Computed values

Mg2Ag9In in P4/mmm by r2SCAN → CIELAB lightness L* 89, CIE 1976 a* coordinate 5, CIELAB yellow-blue coordinate b* 12, CIELAB chroma C* 13
Mn$_2$Pd$_8$Zn in No. 12 by r2SCAN → net magnetization 0.00 μB per atom
CaSnSb2 in I4/mcm by r²SCAN+rVV10 → imaginary part of the interband dielectric function at 3 eV 25, imaginary part of the interband dielectric function at 5 eV 7.2
Ti$_3$Ag$_2$In$_3$ in No. 71 by r2SCAN → shear modulus of elasticity 46.1 GPa, tensile modulus 120 GPa, Poisson's ratio ν 0.30, density 7.84 g/cm³, modulus of hydrostatic compression 99.2 GPa, universal elastic anisotropy (A$_U$) 1.4
Fe2Ni7 in P-31m by r2SCAN → imaginary part of the interband dielectric function at 0.5 eV 77, imaginary part of the interband dielectric function at 0.75 eV 44, imaginary part of the interband dielectric function at 1 eV 34, imaginary part of the interband dielectric function at 1.25 eV 29, imaginary part of the interband dielectric function at 1.5 eV 30, imaginary part of the interband dielectric function at 2 eV 23
TlErP$_2$Se$_6$ in No. 4 by r²SCAN+rVV10 → energy separation between the two highest valence bands 0.11 eV
K$_2$MgU$_2$Te$_6$ in No. 12 by r²SCAN+rVV10 → nearest-neighbour bond length d(Mg–Te) 3.02 angstrom, nearest-neighbour bond length d(U–Te) 3.05 angstrom, nearest-neighbour bond length d(K–Te) 3.49 angstrom
Gd$_3$YV$_4$O$_{16}$ in No. 21 by r2SCAN → nearest-neighbour bond length d(V–O) 1.71 angstrom, nearest-neighbour bond length d(Y–O) 2.31 angstrom, nearest-neighbour bond length d(Gd–O) 2.33 angstrom
TaPt$_6$Ag in No. 123 by r2SCAN → Drude plasma energy ħΩ_p 4.65 eV, Fermi velocity v$_F$ (rms) 4.17 ×10⁵ m/s, λ × ρ$_0$ 10.7 ×10⁻¹⁶ Ω m², ħω_p,min 3.88 eV, plasma frequency along the direction where it is highest 4.99 eV, resistivity scaling figure of merit ρλ for the best axis 9.68 ×10⁻¹⁶ Ω m²
NaInUCl$_6$ in No. 163 by HSE06 → theoretical min. direct gap 2.81 eV
C18H14N2O4Zn in C2/c by r²SCAN+rVV10 → 2p-projected electron count per C site in the occupied bands 2.7, barycentre of the filled part of the C 2p band referenced to the valence band edge E$_v$ -4.64 eV, 2p-projected electron count per O site in the occupied bands 4.8, barycentre of the filled part of the O 2p band referenced to the valence band edge E$_v$ -2.55 eV
BaPdO2 in Cmcm by r2SCAN → V/N 17.6 A^3/atom
Ni4RhPt in P4/mmm by r2SCAN → C$_{abs}$/V of a small sphere in water (400–700 nm) 12 μm²/μm³, C$_{abs}$/V of a small sphere in water (700–1350 nm) 2.8 μm²/μm³
MnNiAs$_6$ in No. 12 by r2SCAN → abs(C$_Q$) for Ni 6.46 MHz, highest NQR transition frequency for Ni 3.26 MHz
C$_{10}$H$_{10}$N$_2$ in No. 43 by r²SCAN + spin-orbit coupling → hole-band spin splitting 0.00 meV, spin-splitting energy ΔE (CB) 0.00 meV
Tl$_2$F$_3$ in No. 12 by r2SCAN → formation energy from the elements -1.92 eV atom⁻¹